Computed values

| Crystal | System | Theory | Remark | Result |
|---|---|---|---|---|
| clean W(110) surface | reaction HfCp(NMe2)3 → C11H22HfN3* + H* (by C-H scission; HfCp(NMe2)3 = (cyclopentadienyl)tris(dimethylamido)hafnium) at a full inhibitor layer of butanal (bound by butanal → C4H7O* + ½ H2; 4.0 per nm²), less one molecule per cell,, 10 Pa gas pressure, 1.48 nm² cell | transition-state theory on optB88-vdW//r2SCAN+rVV10 | not checked against measurements; other bonds change too; with estimated vibrations | log10 of the reverse rate constant in s⁻¹ (250 °C) -0.8 |
| bare TiN(100) | reaction RuO4 → RuO3* + O* at a full inhibitor layer of 1,3-dimethylimidazol-2-ylidene (bound by IMe → C5H7N2* + ½ H2; 3.4 per nm²), 1.78 nm² cell, gas at 10 Pa | transition-state theory on optB88-vdW//r2SCAN+rVV10 | not checked against measurements; from a constrained structure, not a true saddle; its electronic state is in doubt; other bonds change too; with estimated vibrations | log10 of the reverse rate constant in s⁻¹ (250 °C) 6.7; log10 of the reaction probability per collision (250 °C) 0.0 |
| clean Ru(0001) surface | reaction Ru(chd)(CO)3 → Ru(chd)(CO)2* + CO* (Ru(chd)(CO)3 = tricarbonyl(1,3-cyclohexadiene)ruthenium) at a full inhibitor layer of pyridine (bound by pyridine → pyridine*; 2.5 per nm²), less one molecule per cell,, 10 Pa gas pressure, 1.57 nm² cell | transition-state theory on rev-vdW-DF2//r2SCAN+rVV10 | not checked against measurements; from a constrained structure, not a true saddle; other bonds change too; with estimated vibrations | log10 of the reverse rate constant in s⁻¹ (250 °C) 7.1; log10 of the reaction probability per collision (250 °C) 0.0 |